Relaxed structures from a DFT study of an adatom of H on free-standing monolayer TiS3

They can include metastable forms and reference structures, such as a clean host or a free molecule. Learned potentials proposed many of the starting structures, and made any amorphous part.

A slab (HS144Ti48, charge +1), relaxed in HSE06:
193
Lattice="20.373 0 0 0 20.0266 0 0 0 22" pbc="T T F"
S 3.405 1.526 7.301
S 6.795 1.497 7.333
S 10.185 1.491 7.341
S 16.967 1.485 7.342
S 20.371 1.49 7.338
S 3.398 3.549 7.336
S 6.796 3.522 7.331
S 10.188 3.515 7.342
S 20.352 3.513 7.34
S 6.793 16.489 7.342
S 3.389 18.495 7.333
S 6.787 18.513 7.341
S 10.188 18.514 7.342
S 13.578 1.488 7.351
S 13.583 3.512 7.359
S 16.968 3.51 7.368
S 3.391 6.504 7.354
S 6.79 6.498 7.356
S 10.188 6.494 7.36
S 13.585 6.491 7.366
S 16.978 6.49 7.368
S 20.369 6.491 7.368
S 3.389 8.527 7.367
S 6.79 8.521 7.357
S 10.19 8.518 7.361
S 13.586 8.515 7.37
S 16.976 8.514 7.376
S 20.365 8.514 7.369
S 3.39 11.489 7.369
S 6.791 11.49 7.362
S 10.192 11.49 7.366
S 13.59 11.495 7.373
S 16.981 11.495 7.38
S 20.368 11.491 7.379
S 3.392 13.512 7.365
S 6.791 13.514 7.362
S 10.191 13.514 7.364
S 13.588 13.518 7.375
S 16.98 13.518 7.38
S 20.37 13.514 7.374
S 3.39 16.472 7.356
S 10.19 16.489 7.351
S 13.596 16.498 7.374
S 16.967 16.495 7.39
S 20.362 16.488 7.372
S 13.593 18.522 7.379
S 16.965 18.52 7.377
S 20.37 18.512 7.352
Ti 1.711 2.527 8.8
Ti 5.105 2.519 8.814
Ti 8.49 2.506 8.824
Ti 11.876 2.501 8.832
Ti 15.271 2.497 8.845
Ti 18.66 2.482 8.83
Ti 1.695 7.505 8.848
Ti 5.093 7.509 8.841
Ti 8.489 7.507 8.842
Ti 11.884 7.502 8.849
Ti 5.095 12.502 8.847
Ti 8.491 12.502 8.846
Ti 1.702 17.497 8.831
Ti 5.101 17.498 8.827
Ti 8.49 17.505 8.828
Ti 11.876 17.504 8.839
Ti 18.666 17.518 8.842
Ti 15.279 7.499 8.856
Ti 18.672 7.499 8.857
Ti 1.697 12.502 8.856
Ti 11.886 12.503 8.853
Ti 15.281 12.505 8.864
Ti 18.675 12.505 8.866
Ti 15.273 17.514 8.877
S 1.813 0.007 9.606
S 15.267 0.009 9.741
S 1.691 4.993 9.735
S 5.094 5.002 9.729
S 8.487 5 9.731
S 11.882 4.996 9.739
S 15.28 4.985 9.75
S 18.671 4.976 9.749
S 5.092 10.005 9.747
S 8.49 10.004 9.745
S 11.887 10.003 9.75
S 5.095 15.009 9.738
S 8.491 15.01 9.736
S 11.888 15.01 9.747
S 5.099 20.019 9.698
S 8.478 20.018 9.71
S 11.862 20.018 9.714
S 18.656 19.983 9.724
S 1.694 10.002 9.754
S 15.282 10.002 9.756
S 18.675 10.001 9.759
S 1.693 15.018 9.752
S 15.286 15.021 9.768
S 18.678 15.02 9.768
S 3.4 2.497 10.569
S 6.787 2.495 10.58
S 10.176 2.494 10.588
S 13.569 2.491 10.599
S 16.975 2.461 10.611
S 20.368 2.476 10.578
S -0.002 7.49 10.612
S 3.395 7.497 10.602
S 6.79 7.501 10.6
S 10.184 7.5 10.604
S 13.581 7.494 10.611
S 16.976 7.488 10.616
S 0.004 12.509 10.621
S 3.398 12.509 10.609
S 6.792 12.508 10.605
S 10.186 12.508 10.608
S 13.582 12.508 10.617
S 16.979 12.507 10.624
S 3.398 17.518 10.589
S 6.789 17.514 10.588
S 10.178 17.516 10.594
S 13.565 17.517 10.608
S 20.357 17.548 10.624
S 17 17.527 10.653
Ti 0.201 -0.001 11.234
Ti 13.52 0.013 11.472
Ti 3.397 4.999 11.488
Ti 6.791 5.001 11.488
Ti 10.181 5.001 11.493
Ti 13.575 4.995 11.501
Ti 16.975 4.98 11.511
Ti 20.37 4.994 11.506
Ti 0 9.997 11.516
Ti 3.397 10.001 11.506
Ti 6.792 10.003 11.503
Ti 10.186 10.002 11.505
Ti 13.581 9.998 11.511
Ti 16.976 9.994 11.516
Ti 0.009 14.994 11.521
Ti 3.405 15.004 11.5
Ti 6.797 15.006 11.494
Ti 10.186 15.008 11.499
Ti 13.578 15.006 11.514
Ti 16.979 14.997 11.529
Ti 3.457 20 11.459
Ti 6.799 20.01 11.47
Ti 10.163 20.024 11.477
Ti 16.904 19.961 11.494
S 18.743 0.809 12.871
S 1.75 1.008 12.873
S 5.123 1.003 12.944
S 1.553 19.022 12.914
S 15.126 18.974 12.924
S 8.489 1.005 12.961
S 11.876 1.012 12.976
S 15.311 0.963 13.014
S 1.694 3.983 12.987
S 5.087 3.984 12.972
S 8.48 3.985 12.975
S 11.871 3.985 12.983
S 15.264 3.961 12.976
S 18.672 3.957 12.993
S 1.705 6.007 12.974
S 5.093 6.008 12.974
S 8.485 6.009 12.978
S 11.88 6.009 12.982
S 15.283 5.985 13.002
S 18.679 5.984 12.995
S 1.701 8.987 12.997
S 5.095 8.99 12.99
S 8.487 8.99 12.988
S 11.88 8.989 12.994
S 15.275 8.976 12.99
S 18.675 8.98 12.998
S 1.7 11.011 12.994
S 5.095 11.014 12.989
S 8.489 11.014 12.989
S 11.883 11.013 12.992
S 15.28 11 13.007
S 18.676 11.004 13.004
S 1.709 13.996 12.997
S 5.097 13.999 12.986
S 8.486 13.999 12.983
S 11.875 13.998 12.992
S 15.27 13.98 12.993
S 18.682 13.992 13.012
S 1.718 16.02 12.994
S 5.105 16.023 12.977
S 8.493 16.023 12.981
S 11.886 16.022 12.991
S 15.29 16.004 13.023
S 18.691 16.015 13.001
S 5.051 19.004 12.979
S 8.451 19.006 12.967
S 11.821 19.014 12.963
S 18.293 19.066 13.803
H 17.411 19.557 14.699

A slab (HS144Ti48, charge +1), relaxed in HSE06:
193
Lattice="20.373 0 0 0 20.0266 0 0 0 22" pbc="T T F"
S 6.801 1.516 7.122
S 10.189 1.494 7.144
S 13.577 1.493 7.144
S 16.964 1.515 7.123
S 10.19 3.518 7.144
S 13.576 3.518 7.144
S 6.802 16.463 7.147
S 10.191 16.484 7.142
S 13.574 16.484 7.142
S 16.964 16.462 7.148
S 3.398 18.518 7.149
S 6.804 18.486 7.118
S 10.19 18.509 7.142
S 13.576 18.509 7.142
S 16.962 18.486 7.118
S 20.367 18.518 7.149
S 3.397 1.483 7.154
S 20.368 1.483 7.154
S 0.004 3.506 7.163
S 3.388 3.507 7.163
S 6.799 3.539 7.153
S 16.967 3.539 7.153
S 0.003 6.487 7.193
S 3.39 6.487 7.193
S 6.78 6.497 7.18
S 10.182 6.494 7.173
S 13.584 6.494 7.173
S 16.985 6.497 7.18
S 0.004 8.51 7.197
S 3.389 8.51 7.197
S 6.779 8.52 7.189
S 10.181 8.518 7.174
S 13.584 8.518 7.174
S 16.987 8.519 7.189
S 0.004 11.49 7.195
S 3.389 11.49 7.195
S 6.78 11.481 7.188
S 10.182 11.483 7.173
S 13.584 11.483 7.173
S 16.986 11.481 7.188
S 0.003 13.513 7.191
S 3.39 13.513 7.191
S 6.781 13.503 7.177
S 10.182 13.506 7.171
S 13.584 13.506 7.171
S 16.985 13.503 7.177
S 0.003 16.494 7.155
S 3.389 16.494 7.155
Ti 1.696 2.479 8.646
Ti 5.112 2.511 8.622
Ti 8.501 2.51 8.629
Ti 11.883 2.504 8.632
Ti 15.265 2.51 8.629
Ti 18.653 2.51 8.622
Ti 1.696 17.52 8.64
Ti 5.114 17.489 8.616
Ti 8.502 17.492 8.627
Ti 11.883 17.498 8.631
Ti 15.264 17.491 8.627
Ti 18.652 17.488 8.616
Ti 1.696 7.495 8.683
Ti 5.087 7.499 8.677
Ti 8.486 7.505 8.661
Ti 11.883 7.505 8.656
Ti 15.28 7.504 8.661
Ti 18.679 7.499 8.677
Ti 1.696 12.506 8.681
Ti 5.087 12.502 8.675
Ti 8.486 12.496 8.659
Ti 11.883 12.496 8.655
Ti 15.28 12.496 8.659
Ti 18.678 12.502 8.675
S 5.221 20.013 9.419
S 18.544 20.013 9.419
S 8.49 4.998 9.546
S 11.883 4.998 9.542
S 15.276 4.998 9.546
S 8.49 15.004 9.543
S 11.883 15.004 9.541
S 15.275 15.004 9.543
S 8.506 20.015 9.508
S 11.883 20.015 9.514
S 15.26 20.014 9.508
S 1.696 4.964 9.569
S 5.089 4.984 9.557
S 18.677 4.984 9.557
S 1.696 10.001 9.58
S 5.085 10.001 9.576
S 8.484 10.001 9.564
S 11.883 10.001 9.558
S 15.282 10.001 9.564
S 18.681 10.001 9.576
S 1.696 15.037 9.564
S 5.09 15.017 9.552
S 18.675 15.017 9.552
S 1.696 20.01 9.565
S 3.405 2.457 10.403
S 6.803 2.489 10.389
S 10.189 2.491 10.393
S 13.577 2.491 10.393
S 16.962 2.489 10.389
S 20.36 2.457 10.403
S 0.004 7.481 10.443
S 3.389 7.482 10.443
S 6.79 7.493 10.425
S 10.186 7.498 10.416
S 13.58 7.498 10.416
S 16.975 7.493 10.425
S 0.004 12.522 10.441
S 3.389 12.522 10.441
S 6.791 12.509 10.424
S 10.186 12.504 10.415
S 13.58 12.504 10.415
S 16.975 12.509 10.424
S 3.41 17.543 10.393
S 6.804 17.513 10.385
S 10.189 17.511 10.391
S 13.577 17.511 10.391
S 16.961 17.512 10.386
S 20.356 17.542 10.393
Ti 3.629 20.019 11.095
Ti 20.137 20.018 11.095
Ti 3.396 4.966 11.326
Ti 6.795 4.993 11.308
Ti 10.188 4.999 11.302
Ti 13.577 4.999 11.302
Ti 16.97 4.992 11.308
Ti 20.369 4.966 11.326
Ti 0 10.002 11.337
Ti 3.393 10.002 11.337
Ti 6.79 10.001 11.326
Ti 10.186 10.001 11.317
Ti 13.58 10.001 11.317
Ti 16.976 10.001 11.326
Ti 3.398 15.039 11.319
Ti 6.797 15.01 11.304
Ti 10.189 15.003 11.301
Ti 13.577 15.003 11.301
Ti 16.969 15.01 11.304
Ti 20.368 15.039 11.319
Ti 6.86 20.017 11.275
Ti 10.202 20.016 11.278
Ti 13.564 20.016 11.278
Ti 16.906 20.016 11.275
S 1.697 19.934 12.597
S 5.078 1 12.725
S 18.688 0.999 12.725
S 1.696 16.138 12.742
S 5.092 19.003 12.718
S 18.673 19.002 12.718
S 8.5 1.002 12.771
S 11.883 1.001 12.768
S 15.266 1.001 12.771
S 1.696 3.874 12.752
S 5.104 3.97 12.809
S 8.494 3.979 12.787
S 11.883 3.981 12.786
S 15.271 3.978 12.786
S 18.661 3.97 12.809
S 5.095 5.994 12.792
S 8.489 6.002 12.794
S 11.883 6.005 12.791
S 15.277 6.002 12.794
S 18.671 5.994 12.793
S 1.696 8.991 12.821
S 5.095 8.99 12.816
S 8.49 8.989 12.806
S 11.883 8.989 12.802
S 15.275 8.989 12.806
S 18.671 8.989 12.816
S 1.696 11.018 12.818
S 5.095 11.014 12.816
S 8.491 11.013 12.806
S 11.883 11.013 12.802
S 15.275 11.013 12.806
S 18.67 11.013 12.816
S 5.094 14.009 12.787
S 8.489 14 12.791
S 11.883 13.997 12.789
S 15.277 14 12.791
S 18.671 14.009 12.786
S 5.103 16.033 12.806
S 8.494 16.024 12.784
S 11.883 16.021 12.784
S 15.272 16.024 12.784
S 18.663 16.032 12.806
S 8.504 19.001 12.767
S 11.883 19.002 12.766
S 15.261 19.001 12.767
S 1.696 5.902 12.857
S 1.696 14.11 12.857
S 1.698 0.036 14.645
H 1.697 18.738 14.882

A slab (HS144Ti48, net moment 1 μB), relaxed in HSE06:
193
Lattice="20.373 0 0 0 20.0266 0 0 0 22" pbc="T T F"
S 13.573 1.524 7.337
S 0.003 1.478 7.392
S 3.395 1.483 7.392
S 6.793 1.486 7.381
S 10.185 1.492 7.37
S 16.98 1.485 7.38
S 0.002 3.503 7.412
S 3.388 3.508 7.4
S 6.784 3.511 7.381
S 10.175 3.518 7.364
S 13.573 3.549 7.353
S 17 3.51 7.373
S 0.001 6.486 7.402
S 3.392 6.487 7.401
S 6.788 6.491 7.393
S 10.186 6.497 7.385
S 13.586 6.504 7.382
S 16.983 6.49 7.398
S 0.003 8.511 7.409
S 3.39 8.512 7.405
S 6.784 8.516 7.394
S 10.184 8.522 7.386
S 13.588 8.528 7.392
S 16.988 8.515 7.398
S -0.001 11.496 7.411
S 3.389 11.496 7.406
S 6.785 11.491 7.398
S 10.185 11.49 7.39
S 13.587 11.488 7.395
S 16.985 11.49 7.407
S 0 13.521 7.412
S 3.391 13.52 7.408
S 6.787 13.516 7.395
S 10.186 13.515 7.39
S 13.587 13.513 7.392
S 16.983 13.515 7.401
S 0.004 16.503 7.426
S 3.38 16.501 7.409
S 6.786 16.493 7.386
S 10.18 16.491 7.373
S 13.582 16.472 7.372
S 16.99 16.49 7.402
S 0.007 18.528 7.423
S 3.386 18.526 7.414
S 6.794 18.518 7.379
S 10.195 18.517 7.376
S 13.591 18.496 7.368
S 16.983 18.516 7.39
Ti 11.879 2.512 8.847
Ti 15.26 2.526 8.83
Ti 1.699 2.49 8.889
Ti 5.101 2.495 8.872
Ti 8.494 2.499 8.863
Ti 18.676 2.473 8.88
Ti 1.697 7.495 8.893
Ti 5.093 7.499 8.885
Ti 8.489 7.505 8.875
Ti 11.884 7.509 8.87
Ti 15.282 7.506 8.877
Ti 18.677 7.497 8.891
Ti 1.696 12.507 8.898
Ti 5.093 12.506 8.888
Ti 8.489 12.504 8.878
Ti 11.885 12.503 8.876
Ti 15.282 12.503 8.884
Ti 18.675 12.507 8.898
Ti 1.699 17.518 8.913
Ti 5.104 17.508 8.876
Ti 8.496 17.511 8.867
Ti 11.883 17.503 8.86
Ti 15.27 17.496 8.861
Ti 18.671 17.525 8.889
S 15.16 0.007 9.624
S 11.855 20.019 9.733
S 1.703 0.007 9.787
S 1.695 4.987 9.787
S 5.094 4.997 9.774
S 8.489 5.003 9.762
S 11.882 5.012 9.752
S 15.287 5.009 9.758
S 18.678 4.98 9.783
S 1.696 10.001 9.789
S 5.09 10.002 9.782
S 8.487 10.004 9.774
S 11.885 10.005 9.773
S 15.284 10.003 9.78
S 18.677 10.001 9.788
S 1.692 15.018 9.8
S 5.091 15.008 9.78
S 8.488 15.007 9.766
S 11.884 15 9.761
S 15.287 15.004 9.773
S 18.674 15.015 9.798
S 5.107 20.018 9.756
S 8.488 20.018 9.755
S 18.671 19.985 9.786
S 3.407 2.494 10.636
S 6.804 2.499 10.624
S 10.201 2.504 10.613
S 13.584 2.519 10.597
S 16.96 2.493 10.621
S 0 7.49 10.649
S 3.396 7.495 10.645
S 6.794 7.501 10.636
S 10.188 7.505 10.629
S 13.581 7.504 10.628
S 16.978 7.496 10.641
S 3.397 12.507 10.648
S 6.793 12.506 10.639
S 10.187 12.505 10.633
S 13.581 12.504 10.635
S 16.974 12.506 10.648
S 3.414 17.512 10.64
S 6.804 17.511 10.626
S 10.2 17.505 10.619
S 13.589 17.497 10.617
S 20.368 2.465 10.651
S -0.001 12.505 10.655
S 16.977 17.535 10.662
S 20.352 17.52 10.683
Ti 16.698 0.017 11.321
Ti 3.457 0.013 11.511
Ti 6.837 0.001 11.514
Ti 3.401 4.991 11.536
Ti 6.799 4.997 11.524
Ti 10.191 4.997 11.514
Ti 13.579 4.998 11.507
Ti 16.972 4.992 11.533
Ti 20.369 4.976 11.545
Ti 0 9.995 11.545
Ti 3.397 9.999 11.541
Ti 6.793 10.002 11.533
Ti 10.187 10.004 11.529
Ti 13.581 10.002 11.531
Ti 16.977 9.998 11.541
Ti 3.401 15.01 11.544
Ti 6.798 15.013 11.528
Ti 10.188 15.012 11.52
Ti 13.576 15.01 11.52
Ti 16.964 15.005 11.544
Ti 0.046 19.956 11.536
Ti 10.241 20.017 11.511
Ti 13.589 20.007 11.514
Ti 20.368 15.001 11.558
S 18.621 0.822 12.928
S 5.105 1.011 13.017
S 8.5 1.005 13.001
S 11.87 1.001 13.021
S 15.252 1.016 13.008
S 1.711 3.958 13.011
S 5.107 3.982 13.016
S 8.5 3.981 13.004
S 11.891 3.98 12.992
S 15.275 3.985 13.008
S 18.672 3.957 13.026
S 1.692 5.983 13.037
S 5.098 6.007 13.016
S 8.494 6.007 13.008
S 11.885 6.005 13.002
S 15.268 6.009 13.002
S 18.665 5.985 13.026
S 1.702 8.976 13.021
S 5.098 8.989 13.025
S 8.492 8.99 13.017
S 11.884 8.99 13.016
S 15.276 8.989 13.025
S 18.675 8.98 13.027
S 1.697 11.001 13.038
S 5.095 11.014 13.022
S 8.49 11.015 13.018
S 11.883 11.015 13.016
S 15.276 11.014 13.02
S 18.673 11.005 13.033
S 1.708 13.981 13.023
S 5.106 14 13.022
S 8.497 14.002 13.012
S 11.885 14.003 13.011
S 15.271 14.001 13.025
S 18.667 13.992 13.037
S 5.094 16.025 13.022
S 8.49 16.027 13.01
S 11.879 16.029 13
S 15.258 16.027 13.012
S 18.66 16.017 13.033
S 1.843 18.969 12.96
S 5.151 19.014 12.996
S 8.519 19.009 12.995
S 11.899 19.006 13.036
S 15.39 19.028 13.04
S 1.67 0.959 13.05
S 1.688 16.006 13.054
S 19.048 19.039 13.774
H 19.977 19.447 14.663

A slab (HS144Ti48, net moment 1 μB), relaxed in HSE06:
193
Lattice="20.373 0 0 0 20.0266 0 0 0 22" pbc="T T F"
S -0.002 1.477 7.585
S 3.401 1.482 7.577
S 6.793 1.483 7.582
S 10.184 1.483 7.582
S 13.577 1.482 7.576
S 16.979 1.476 7.586
S -0.002 3.502 7.577
S 3.399 3.508 7.578
S 6.792 3.508 7.581
S 10.186 3.507 7.581
S 13.579 3.508 7.578
S 16.98 3.501 7.576
S 0 6.487 7.58
S 3.396 6.489 7.581
S 6.791 6.49 7.582
S 10.186 6.49 7.582
S 13.581 6.489 7.58
S 16.977 6.487 7.58
S 0 8.512 7.579
S 3.396 8.514 7.581
S 6.791 8.515 7.582
S 10.186 8.515 7.582
S 13.582 8.514 7.581
S 16.978 8.511 7.579
S 0 11.495 7.583
S 3.396 11.496 7.584
S 6.791 11.496 7.585
S 10.186 11.496 7.585
S 13.581 11.496 7.584
S 16.978 11.495 7.583
S -0.001 13.52 7.587
S 3.396 13.521 7.586
S 6.791 13.521 7.586
S 10.187 13.521 7.586
S 13.582 13.521 7.586
S 16.979 13.52 7.587
S 0 16.5 7.59
S 3.394 16.503 7.59
S 6.79 16.502 7.587
S 10.187 16.502 7.587
S 13.583 16.503 7.589
S 16.977 16.5 7.591
S -0.001 18.525 7.596
S 3.392 18.528 7.592
S 6.79 18.527 7.586
S 10.189 18.526 7.586
S 13.587 18.528 7.592
S 16.98 18.525 7.596
Ti 1.703 2.498 9.061
Ti 5.095 2.496 9.067
Ti 8.489 2.496 9.068
Ti 11.882 2.496 9.067
Ti 15.275 2.498 9.06
Ti 18.675 2.494 9.071
Ti 1.697 7.5 9.066
Ti 5.093 7.502 9.068
Ti 8.489 7.502 9.068
Ti 11.885 7.502 9.068
Ti 15.281 7.5 9.066
Ti 18.675 7.5 9.066
Ti 1.697 12.506 9.071
Ti 5.093 12.508 9.072
Ti 8.489 12.508 9.071
Ti 11.885 12.508 9.072
Ti 15.28 12.505 9.071
Ti 18.675 12.505 9.073
Ti 1.698 17.511 9.079
Ti 5.093 17.515 9.074
Ti 8.489 17.515 9.072
Ti 11.885 17.515 9.074
Ti 15.28 17.511 9.078
Ti 18.675 17.508 9.079
S 1.695 0.003 9.973
S 15.282 0.003 9.973
S 1.697 4.996 9.962
S 5.094 4.998 9.962
S 8.489 4.998 9.963
S 11.883 4.998 9.962
S 15.281 4.996 9.962
S 18.675 4.99 9.959
S 1.697 10.001 9.964
S 5.093 10.004 9.964
S 8.489 10.005 9.964
S 11.884 10.004 9.964
S 15.28 10.001 9.963
S 18.675 10.002 9.962
S 1.696 15.008 9.973
S 5.093 15.012 9.968
S 8.489 15.012 9.967
S 11.885 15.012 9.968
S 15.282 15.008 9.973
S 18.675 15.013 9.973
S 5.093 20.019 9.964
S 8.489 20.018 9.963
S 11.884 20.019 9.964
S 18.675 19.993 9.987
S 0.009 2.501 10.816
S 3.397 2.496 10.822
S 6.791 2.495 10.824
S 10.186 2.495 10.824
S 13.58 2.496 10.822
S 16.969 2.501 10.815
S 0 7.497 10.821
S 3.395 7.5 10.823
S 6.791 7.501 10.824
S 10.187 7.501 10.824
S 13.583 7.5 10.823
S 16.978 7.497 10.82
S 0.002 12.502 10.826
S 3.395 12.507 10.828
S 6.791 12.508 10.827
S 10.187 12.508 10.827
S 13.583 12.506 10.828
S 16.975 12.502 10.826
S 0.008 17.505 10.834
S 3.396 17.517 10.832
S 6.792 17.515 10.829
S 10.186 17.515 10.829
S 13.582 17.517 10.832
S 16.97 17.505 10.834
Ti 0.009 0.017 11.744
Ti 16.968 0.017 11.743
Ti 3.393 4.999 11.717
Ti 6.791 4.999 11.718
Ti 10.187 4.999 11.718
Ti 13.584 4.999 11.717
Ti 16.985 4.991 11.724
Ti 20.366 4.991 11.724
Ti 3.394 10.002 11.72
Ti 6.791 10.004 11.72
Ti 10.187 10.004 11.72
Ti 13.584 10.002 11.719
Ti 16.981 9.998 11.721
Ti 20.37 9.998 11.722
Ti 3.394 15.008 11.724
Ti 6.791 15.01 11.723
Ti 10.187 15.01 11.723
Ti 13.583 15.008 11.724
Ti 16.983 15.003 11.737
Ti 20.367 15.003 11.737
Ti 3.4 20.023 11.72
Ti 6.793 20.017 11.72
Ti 10.185 20.017 11.72
Ti 13.578 20.023 11.719
S 18.675 1.157 13.048
S 18.675 18.726 13.124
S 1.722 1.022 13.215
S 5.103 1.007 13.204
S 8.489 1.005 13.203
S 11.874 1.007 13.204
S 15.255 1.022 13.214
S 1.699 3.988 13.21
S 5.093 3.987 13.204
S 8.489 3.987 13.205
S 11.885 3.987 13.204
S 15.278 3.988 13.209
S 18.675 3.961 13.202
S 1.696 6.012 13.2
S 5.092 6.011 13.204
S 8.489 6.011 13.205
S 11.885 6.011 13.204
S 15.282 6.012 13.201
S 18.675 6.014 13.192
S 1.698 8.99 13.21
S 5.093 8.99 13.206
S 8.489 8.991 13.206
S 11.884 8.99 13.206
S 15.28 8.99 13.209
S 18.675 8.967 13.192
S 1.697 11.015 13.202
S 5.092 11.015 13.206
S 8.489 11.016 13.206
S 11.886 11.015 13.206
S 15.281 11.015 13.202
S 18.675 10.999 13.221
S 18.675 13.928 13.166
S 1.699 13.999 13.222
S 5.094 13.997 13.21
S 8.489 13.998 13.209
S 11.883 13.997 13.21
S 15.279 13.999 13.222
S 1.702 16.024 13.208
S 5.095 16.022 13.209
S 8.489 16.023 13.208
S 11.883 16.022 13.209
S 15.275 16.023 13.209
S 1.689 19.025 13.224
S 5.087 19.009 13.21
S 8.489 19.007 13.21
S 11.891 19.009 13.21
S 15.289 19.025 13.223
S 18.675 15.978 13.263
H 18.673 19.072 14.424

A slab (HS144Ti48, charge -1), relaxed in r2SCAN+rVV10:
193
Lattice="20.407 0 0 0 20.027 0 0 0 22" pbc="T T F"
S 0 1.476 7.613
S 3.409 1.476 7.624
S 6.805 1.478 7.635
S 10.2 1.478 7.635
S 13.595 1.476 7.624
S 17.003 1.476 7.614
S 0.002 3.512 7.606
S 3.41 3.513 7.622
S 6.805 3.513 7.635
S 10.202 3.513 7.634
S 13.597 3.513 7.622
S 17.005 3.512 7.606
S -0.001 6.484 7.616
S 3.402 6.484 7.626
S 6.803 6.486 7.629
S 10.203 6.486 7.629
S 13.604 6.484 7.626
S 17.006 6.484 7.617
S 0.001 8.52 7.615
S 3.404 8.52 7.624
S 6.803 8.522 7.63
S 10.202 8.522 7.63
S 13.602 8.52 7.624
S 17.005 8.52 7.614
S 0 11.493 7.625
S 3.403 11.496 7.631
S 6.802 11.497 7.635
S 10.204 11.497 7.636
S 13.603 11.496 7.631
S 17.006 11.493 7.625
S -0.001 13.529 7.633
S 3.401 13.532 7.635
S 6.802 13.532 7.637
S 10.204 13.532 7.637
S 13.605 13.532 7.635
S 17.008 13.529 7.633
S -0.001 16.5 7.635
S 3.397 16.506 7.645
S 6.799 16.503 7.644
S 10.205 16.503 7.645
S 13.607 16.507 7.645
S 17.005 16.5 7.635
S 6.799 18.539 7.644
S 10.209 18.539 7.644
S 3.392 18.542 7.65
S 13.616 18.543 7.65
S 17.013 18.536 7.652
S 20.402 18.536 7.652
Ti 1.698 2.501 9.114
Ti 5.098 2.497 9.134
Ti 8.503 2.497 9.139
Ti 11.907 2.497 9.134
Ti 15.308 2.501 9.114
Ti 18.706 2.499 9.117
Ti 1.692 7.501 9.123
Ti 5.097 7.502 9.13
Ti 8.503 7.503 9.132
Ti 11.909 7.502 9.13
Ti 15.313 7.502 9.123
Ti 18.706 7.501 9.123
Ti 1.695 12.507 9.133
Ti 5.097 12.513 9.137
Ti 8.503 12.513 9.138
Ti 11.909 12.513 9.138
Ti 15.311 12.507 9.133
Ti 18.707 12.505 9.136
Ti 5.094 17.523 9.146
Ti 8.503 17.522 9.144
Ti 11.912 17.523 9.147
Ti 18.707 17.509 9.149
Ti 1.689 17.517 9.15
Ti 15.317 17.517 9.15
S 1.693 5 10.023
S 5.103 5.001 10.024
S 8.503 5.001 10.028
S 11.902 5.001 10.024
S 15.312 5 10.023
S 18.706 4.987 10.005
S 1.698 10.002 10.022
S 5.101 10.008 10.024
S 8.503 10.009 10.026
S 11.904 10.008 10.025
S 15.308 10.003 10.022
S 18.706 10 10.015
S 1.695 15.008 10.038
S 5.1 15.017 10.034
S 8.503 15.016 10.034
S 11.907 15.017 10.034
S 15.312 15.008 10.038
S 18.707 15.01 10.033
S 5.098 20.023 10.036
S 8.503 20.021 10.036
S 11.908 20.023 10.036
S 18.706 20.024 10.044
S 1.675 0.007 10.054
S 15.33 0.007 10.055
S 0.013 2.513 10.867
S 3.395 2.5 10.891
S 6.8 2.497 10.9
S 10.205 2.497 10.9
S 13.61 2.5 10.891
S 16.992 2.514 10.867
S -0.001 7.5 10.88
S 3.397 7.503 10.891
S 6.801 7.505 10.895
S 10.205 7.505 10.895
S 13.609 7.503 10.891
S 17.007 7.5 10.881
S 0.003 12.498 10.894
S 3.398 12.509 10.901
S 6.801 12.512 10.901
S 10.205 12.512 10.901
S 13.608 12.509 10.901
S 17.004 12.498 10.894
S 0.004 17.5 10.905
S 3.393 17.521 10.912
S 6.8 17.519 10.908
S 10.206 17.519 10.908
S 13.613 17.522 10.912
S 17.002 17.5 10.906
Ti 3.375 0.004 11.794
Ti 13.631 0.004 11.794
Ti 3.381 5 11.782
Ti 6.796 5.002 11.79
Ti 10.209 5.002 11.79
Ti 13.625 5 11.783
Ti 17.048 4.966 11.82
Ti 20.364 4.966 11.82
Ti 3.391 10.001 11.787
Ti 6.799 10.007 11.79
Ti 10.207 10.007 11.79
Ti 13.615 10.002 11.787
Ti 17.021 9.984 11.796
Ti 20.391 9.984 11.796
Ti 3.39 15.013 11.798
Ti 6.799 15.015 11.797
Ti 10.207 15.015 11.797
Ti 13.616 15.013 11.798
Ti 17.027 15.003 11.821
Ti 20.387 15.003 11.821
Ti 6.795 20.019 11.798
Ti 10.21 20.019 11.798
Ti 17.061 0.069 11.871
Ti 20.351 0.068 11.871
S 18.706 1.357 13.141
S 18.706 18.65 13.137
S 18.706 6.065 13.217
S 18.707 13.884 13.237
S 1.734 1.048 13.315
S 5.11 1.017 13.292
S 8.503 1.014 13.293
S 11.896 1.017 13.292
S 15.272 1.049 13.314
S 18.706 3.833 13.268
S 1.705 3.983 13.306
S 5.097 3.985 13.287
S 8.503 3.986 13.292
S 11.908 3.985 13.287
S 15.3 3.983 13.306
S 1.688 6.016 13.28
S 5.093 6.019 13.287
S 8.503 6.02 13.291
S 11.913 6.019 13.288
S 15.318 6.016 13.28
S 18.706 8.927 13.277
S 1.703 8.982 13.297
S 5.102 8.986 13.289
S 8.503 8.989 13.29
S 11.904 8.986 13.289
S 15.303 8.982 13.297
S 1.693 11.017 13.282
S 5.096 11.021 13.29
S 8.503 11.024 13.292
S 11.909 11.021 13.291
S 15.313 11.017 13.283
S 18.706 11.006 13.289
S 1.7 14 13.317
S 5.101 13.996 13.298
S 8.503 13.997 13.298
S 11.906 13.996 13.298
S 15.306 14 13.317
S 1.702 16.036 13.295
S 5.101 16.031 13.299
S 8.503 16.032 13.298
S 11.905 16.031 13.299
S 15.304 16.036 13.295
S 1.655 19.043 13.329
S 5.076 19.01 13.303
S 8.503 19.006 13.305
S 11.929 19.01 13.303
S 15.35 19.044 13.33
S 18.707 15.982 13.366
H 18.706 19.132 14.394
